First-principles data

- TiNbMoAl (space group P4mm): GGA-PBEsol lowest optical phonon at the zone centre (negative if imaginary) 156.8 cm⁻¹
- MoRh₅Ga₄ (space group P4/mmm): GGA-PBEsol lowest optical phonon at the zone centre (negative if imaginary) 58.30 cm⁻¹
- BaAg₂Al₂ (space group P4/nmm): GGA-PBEsol lowest optical phonon at the zone centre (negative if imaginary) 42.48 cm⁻¹
- CaRh2Ge2 (space group P4/nmm): PET-OMat-S (machine-learned potential) lowest optical phonon at the zone centre (negative if imaginary) 60.32 cm⁻¹
- TiBi₂ (space group I4/mcm): MACE-MPA-0 (machine-learned potential) lowest optical phonon at the zone centre (negative if imaginary) 58.62 cm⁻¹
- Ti₂PtAl₃ (space group P6₃/mmc): GGA-PBEsol lowest optical phonon at the zone centre (negative if imaginary) 48.01 cm⁻¹
- CdHg₄S₂Se₃ (space group Imm2): PET-OMat-S+D3(BJ) (machine-learned potential) lowest optical phonon at the zone centre (negative if imaginary) 19.86 cm⁻¹
- Y3Sb2Se (space group P-3m1): PET-OMAD-S (machine-learned potential) lowest optical phonon at the zone centre (negative if imaginary) 87.25 cm⁻¹